Simulation summary

r2SCAN meta-GGA gives an O atom (bonded to 2 In and 2 Zn; 3.45 Å from the defect) at an O vacancy (charge +2; the missing O was bonded to 2 In, 1 Ga and 1 Zn; nearest metals In at 1.9 Å, Ga at 2.0 Å, In at 2.6 Å, In at 2.9 Å and Zn at 3.2 Å) in amorphous In-Ga-Zn-O (In:Ga:Zn = 3:1:2) (remark: such values missed their lab check; a learned potential made the glass; includes a lasting rearrangement of the glass) a nuclear quadrupole coupling constant C_Q of ¹⁷O of 2.47 MHz and a η_Q of 0.85.
HSE06 (partly with r2SCAN force constants) + T-matrix and Boltzmann transport gives P_O in cassiterite (SnO2) (q = +3, P relaxed off-site to a vacancy–interstitial-like geometry, no electron–phonon scattering, defect density 1e20 cm⁻³, isotropic average) (remark: the same calculation in r2SCAN missed its lab check on dopants that give free carriers; the defect's scattering is probably a little low) a LTC at 300 K with the defect modelled solely by changes in interatomic force constants of 21.2 W/m-K.
r2SCAN on PBEsol geometries gives tungsten atoms randomly occupying aluminum lattice sites in Al in Fm-3m, No. 225 (c = 5.8/100 per lattice site) a Fermi-level DOS per atom of 0.38 states/(eV atom).
optB86b-vdW on r2SCAN geometries predicts that vacancy-mediated migration of Sn in W in Pm-3n, No. 223 (replacing tungsten, with a tungsten-site vacancy as its partner) (remark: not checked against measurements) has a barrier to long-range 3D migration of 3.27 eV, an energy of the highest solute–vacancy exchange transition state above the lowest-energy solute–vacancy pair of 1.37 eV and an impurity–vacancy binding energy (positive if attractive) of 0.92 eV.
r2SCAN meta-GGA gives a Ga dangling bond with As, As, O back bonds plus an extra S, near the interface of Al2O3 and cation-terminated In0.5Ga0.5As(001) (0.4 Å below interface 1 on the In0.5Ga0.5As side, top Al2O3/cation-terminated In0.5Ga0.5As(001) interface) (remark: one site in one model; one charge is only metastable; a lower structure may be missing; the passivant also bonds to other atoms; the same calculation in HSE06 missed its lab check) an E_t − E_v (+1/0), In0.5Ga0.5As of 0.52 eV and an E_t − E_v (0/-1), In0.5Ga0.5As of -0.32 eV.
r2SCAN+rVV10 gives the band of the antisymmetric C-H stretch of CH3 bonded to N (the higher in wavenumber of 2 such; one mode per cell) at the reacting site before the step N-Hf(NH2)(NEtMe)2* + NH3 → N-Hf(NH2)2(NEtMe)* + HNEtMe (earlier: Hf(NEtMe)4 binds at N-H and loses NEtMe as HNEtMe, then NH3 replaces the grafted group's NEtMe with NH2, releasing HNEtMe) on β-Si3N4(0001) with 6.0 NH2 and 6.0 NH per nm² (1.5 nm² cell) (remark: such values missed their lab check in r2SCAN+rVV10) a harmonic normal-mode frequency of 3063 cm⁻¹, a Morse estimate of the anharmonic vibrational wave number of 2923 cm⁻¹ and a harmonic wavenumber after deuteration (H → D) of 2264 cm⁻¹.
HSE06 on r2SCAN geometries gives a Ga atom (neighbours O at 1.82, 1.87 and 1.89 Å; H at 1.61 Å; nearest metal Ga at 2.75 Å; 1.61 Å from the defect) at an O vacancy holding one H (charge +1; as H on metal; the missing O was bonded to 1 Ga and 3 Zn; nearest metals Ga at 1.8 Å, Zn at 2.1 Å, Zn at 2.6 Å, Zn at 2.8 Å and Ga at 3.2 Å) in a-Ga-Zn-O (cation ratio Ga:Zn = 1:5) (remark: such values missed their lab check; a learned potential made the glass) a NQCC C_Q for Ga-71 of 18.6 MHz and a η_Q of 0.21.
HSE06 on r2SCAN geometries predicts that an In atom (bonded to 5 O; 2.89 Å from the defect) at an O vacancy (charge +2; the missing O was bonded to 2 In and 1 Ga; nearest metals In at 2.0 Å, In at 2.1 Å, Ga at 2.4 Å, In at 2.9 Å and Ga at 3.4 Å) in a-In-Ga-O (cation ratio In:Ga = 2:1) (remark: such values missed their lab check, which had only other elements; a learned potential made the glass; includes a lasting rearrangement of the glass) has a QCC C_Q for In-115 of 406 MHz.